DFT results

Zn2Y2Cu2As3P [Cm], +2% biaxial strain in the (001) plane, other dimensions held | PBEsol | strain energy per atom: 9.016 meV atom⁻¹ | half-trace of the in-plane stress tensor (compression negative): 3.751 GPa
MgCdSeS [Pmm2, no. 25], -1.5% isotropic strain within the (001) plane | r²SCAN | calculated bandgap: 1.23 eV
GaPSe4 [P-42c], at 0.5 GPa | HSE06+D3 | relative volume change: -3.813 %
CaMgAgY [F-43m, no. 216] | HSE06 | lowest optical phonon frequency at Γ (imaginary shown as negative): 69.54 1/cm
SrHfO3 [Cmcm, no. 63] | MACE-MPA-0 (machine-learned potential) (remark: without LO-TO splitting) | highest Γ-point phonon frequency: 718 1/cm
CaMgAgAuGa [C222_1, no. 20] | PET-OMAD-S (machine-learned potential) | volume per atom: 20.9 Å³/atom
BaMgAsBr [P4/nmm, no. 129] | r²SCAN | cell parameter a: 4.769 Å | cell parameter along the c axis: 10.38 Å | ρ: 4.452 g/cc | average nearest-neighbor distance: 2.965 Å | shortest Br–X distance (X in the first shell): 3.190 Å | maximum first-shell Br–neighbour separation r_max: 3.372 Å
BaSbAsO6 [P312], at 16 GPa | r²SCAN | volume per atom: 13.0 Å³/atom
WTaAl2 [Cmmm, no. 65] | MS1 | DOS near EF (about ±0.2 eV): 0.592 states/eV per atom | average Fermi velocity: 5.443 10⁵ m/s
YPd2Al3 [P6/mmm], on the lattice of YCu2Al3 | MGGAC | DOS near EF (about ±0.2 eV): 0.382 states/eV per atom
Sr2ZnIn3 [Cm, no. 8] | r²SCAN | e-ph coupling constant: 0.302 | mean free path of electrons at room temperature: 9.038 nm
ZrSnS2Se2 [Imm2] | r²SCAN | directional harmonic mean hole mass ⟨1/mh*⟩⁻¹: 0.369 m₀
Y3Cu [P4/mmm, no. 123] | PBEsol | DOS near EF (about ±0.2 eV): 1.343 states/eV per atom | average Fermi velocity: 2.552 10⁵ m/s | free-carrier plasma energy averaged over all directions: 3.552 eV | in-plane Drude plasma frequency: 3.988 eV | c-axis Drude plasma frequency: 2.461 eV | ⟨ρλ⟩ (orientational average): 12.70 10⁻¹⁶ Ω m²
VCu4 [C2/m, no. 12] | PBEsol+SOC (remark: not the ground state) | DOS near EF (about ±0.4 eV): 0.753 states/eV per atom | largest single-site spin moment (m_max): 1.268 μ_B | maximum magnitude of the site-projected orbital moment: 0.009 μ_B
MgCdZnO3 [P3m1, no. 156] | MACE-MPA-0 (machine-learned potential) | elastic tensor component C44: 23.07 GPa | ν_VRH: 0.363 | polycrystalline longitudinal elastic wave velocity vl: 5.367 km/s | transverse sound velocity vt of the polycrystalline aggregate: 2.488 km/s | Debye characteristic temperature from elastic data: 348.0 K
Hf2TeSe3 [Cm, no. 8] | r2SCAN+D3(BJ) | ρ: 7.436 g/cc | average nearest-neighbor distance: 2.699 Å | cell parameter a: 14.44 Å | b lattice parameter: 3.806 Å | cell parameter along the c axis: 6.588 Å | lattice angle β of the conventional cell: 117.1 °
IrAgCu2 [Pmm2, no. 25] | mBEEF | volume per atom: 13.5 Å³/atom
BiAsSe3 [R3m, no. 160], under 3 GPa pressure | PET-OMat-S+D3(BJ) (machine-learned potential) | volume per atom: 23.9 Å³/atom
MgLaZn2Ga [I-4m2, no. 119] | WC | volume per atom: 20.3 Å³/atom
Ba2MgCdPt4In2 [C222, no. 21] | HISS+SOC | calculated bandgap: 0.00 eV
α-Zn2V2O7, sheared by +0.75% between the [010] and [100] axes | r²SCAN | lowest optical phonon frequency at Γ (imaginary shown as negative): 73.30 1/cm | average ε∞: 4.149 | direction-averaged n(0): 2.037
Ta3TiV2C6 [P3m1] | r²SCAN | formation energy: -0.72 eV atom⁻¹
MgZn2O3 [I-4m2, no. 119], +2% isotropic strain within the (001) plane | LDA | strain energy per atom: 2.224 meV atom⁻¹ | half-trace of the in-plane stress tensor (compression negative): 1.522 GPa
Zr2TiRh [P4/mmm, no. 123] | PET-OMat-S (machine-learned potential) | lowest optical phonon frequency at Γ (imaginary shown as negative): 115.2 1/cm
Ba3PtAu2As3 [R32, no. 155] | HSE06 | calculated bandgap: 0.00 eV
Ag2SiTeO6 [R3, no. 146] | r2SCAN+D3(BJ)-ATM | formation energy: -1.35 eV atom⁻¹
TiGaSi [Cmcm, no. 63] | LDA | volume per atom: 14.3 Å³/atom
Hf2Si3C5 [Imm2] | r²SCAN | calculated bandgap: 0.00 eV
Ta5Cu [P4/mmm, no. 123] | PET-OMat-S (machine-learned potential) | formation energy: 0.05 eV atom⁻¹
Cu5Ge [R32, no. 155], +2.4% isotropic strain within the (0001) plane | r²SCAN | calculated bandgap: 0.00 eV
K6Ag2IBr3 [C2, no. 5] | r²SCAN | electron effective mass m*: 0.79 m₀
NbV3C4 [Pm-3m, no. 221] | PET-OMAD-S (machine-learned potential) | G_Hill: 172.2 GPa | isotropic Young's modulus in the Voigt–Reuss–Hill (VRH) scheme: 433.2 GPa | elastic tensor component C11: 596.1 GPa | elastic tensor component C12: 149.2 GPa | elastic tensor component C44: 144.5 GPa | ν_VRH: 0.258